How well do first-principles methods describe Hg4GeS6 (Cc)?

Density
- calculated, HSE06: 6.57 g/cm³
- calculated, PBE: 6.359 g/cm³
- calculated, r2SCAN: 6.64 g/cm³
- calculated, r²SCAN+rVV10: 6.82 g/cm³
- lab: 6.9 g/cm³ (low-temperature monoclinic)
- lab: 6.92 g/cm³ (low-temperature monoclinic, calculated from lattice parameters, X-ray density)